{"formula": "triclinic C₄₀H₂₄CuN₆O₆", "sg": "P1̄, no. 2", "xc": "r2SCAN+rVV10", "stiffness coefficient c44 [GPa]": 1.9, "stiffness coefficient c55 [GPa]": 18.1, "stiffness coefficient c66 [GPa]": 3.6, "stiffness coefficient c14 [GPa]": 4.2, "stiffness coefficient c15 [GPa]": 23.6, "stiffness coefficient c16 [GPa]": 10.6}
{"formula": "triclinic C₂₃H₂₇BrO₄", "sg": "P1, no. 1", "xc": "r2SCAN+rVV10", "average electron effective mass [m0]": 8.50}